Relaxed structures from a DFT study of the reaction AlI3* → AlI2* + I* on Al/Rh-terminated RhAl(110) precovered with 4.9 I per nm²

They can include metastable forms and reference structures, such as a clean host or a free molecule. Learned potentials proposed many of the starting structures, and made any amorphous part.

A slab (Al32I5Rh32), relaxed in rev-vdW-DF2 with the first 32 atoms held:
69
Lattice="10.3569 0 0 -3.4523 9.7646 0 0 0 25" pbc="T T F"
Rh 0.863 1.221 6
Al 3.452 1.221 6
Rh 6.042 1.221 6
Al 8.631 1.221 6
Al 0 3.662 6
Rh 2.589 3.662 6
Al 5.178 3.662 6
Rh 7.768 3.662 6
Rh -0.863 6.103 6
Al 1.726 6.103 6
Rh 4.315 6.103 6
Al 6.905 6.103 6
Al -1.726 8.544 6
Rh 0.863 8.544 6
Al 3.452 8.544 6
Rh 6.042 8.544 6
Al 0 0 8.114
Rh 2.589 0 8.114
Al 5.178 0 8.114
Rh 7.768 0 8.114
Rh -0.863 2.441 8.114
Al 1.726 2.441 8.114
Rh 4.315 2.441 8.114
Al 6.905 2.441 8.114
Al -1.726 4.882 8.114
Rh 0.863 4.882 8.114
Al 3.452 4.882 8.114
Rh 6.042 4.882 8.114
Rh -2.589 7.324 8.114
Al 0 7.324 8.114
Rh 2.589 7.324 8.114
Al 5.179 7.324 8.114
Rh 0.866 1.223 10.208
Al 3.45 1.214 10.241
Rh 6.043 1.223 10.197
Al 8.632 1.22 10.238
Rh 2.588 3.65 10.201
Rh 7.766 3.66 10.197
Rh -0.856 6.095 10.18
Al 1.734 6.097 10.222
Rh 4.326 6.107 10.201
Al 6.91 6.107 10.241
Al -1.723 8.542 10.224
Rh 0.873 8.54 10.181
Rh 6.04 8.54 10.208
Al 0.006 3.653 10.27
Al 5.184 3.658 10.258
Al 3.462 8.541 10.27
Rh -2.515 7.302 12.243
Rh -0.818 9.702 12.243
Rh 7.832 0.007 12.292
Rh 4.349 2.359 12.277
Rh 9.509 2.379 12.292
Al 3.523 4.832 12.334
Rh 0.933 4.895 12.27
Rh 6.13 4.878 12.277
Rh 2.6 7.252 12.27
Al 6.871 2.466 12.42
Al -1.664 4.849 12.364
Al 0.01 7.316 12.362
Al -3.425 9.746 12.368
Al 1.779 9.717 12.365
Al 1.706 2.452 12.489
Al 5.161 7.339 12.489
I -2.043 8.769 14.639
I 8.291 1.46 14.671
I 1.411 6.327 14.653
I 3.308 2.506 14.818
I 5.646 5.811 14.818
